Calculated properties

hybrid DFT (HSE06) predicts that In substituting for Ni (site 2 of 2) in La4Ni3O8 (space group I4/mmm) (1 in 6) has a density of states within about 0.4 eV of the Fermi energy of 0.035 states/eV per atom, a near-E$_F$ spin polarization of -17.31 %, a net spin magnetization integrated over the cell of 4.566 μ_B and a highest spin moment of any atom of 1.507 μ_B.

AM05 predicts that Mg$_{\mathrm{Sb}}^{0}$ in Mg$_2$Pt$_5$Sb (space group Pbam, No. 55) (periodic cell with 32 atoms) has a density of states within about 0.4 eV of the Fermi energy of 0.280 states/eV per atom.

DFT-PBEsol predicts that Zn$_{\mathrm{Cu}}$ (5-fold site) in Sr$_2$Cu$_3$InSn$_4$ (space group P$\bar{4}$m2, No. 115) (sublattice concentration 1/12) has a density of states within about 0.4 eV of the Fermi energy of 0.308 states/eV per atom.

DFT (LDA) gives Ge$_2$SbSe$_3$ (space group P$\bar{1}$, No. 2) a density of states within about 0.4 eV of the Fermi energy of 0.219 states/eV per atom.

DFT-PBEsol predicts that V$_{\mathrm{Ge}}^{0}$ in Ca$_3$PdIn$_3$Ge$_2$ (space group P31m, No. 157) (periodic cell with 27 atoms) has a density of states within about 0.4 eV of the Fermi energy of 0.337 states/eV per atom.

DFT (r2SCAN) gives Zn$_{\mathrm{Al}}$ in ordered ZrIn$_{0.5}$Al$_{0.5}$ (space group P4/mmm, No. 123) (sublattice concentration 1/8) a density of states within about 0.4 eV of the Fermi energy of 0.635 states/eV per atom.

MS1 gives Rb$_{\mathrm{i}}^{0}$ in RbNaHgF$_6$ (space group P312, No. 149) (periodic cell with 27 atoms) (remark: doubtful: the average over energy may be far from the value at the Fermi level itself, and can even change the other way) a density of states within about 0.4 eV of the Fermi energy of 0.585 states/eV per atom.

r2SCAN+SOC predicts that NbV$_5$Mo$_2$ (space group I4/mmm, No. 139) has a density of states within about 0.4 eV of the Fermi energy of 1.297 states/eV per atom.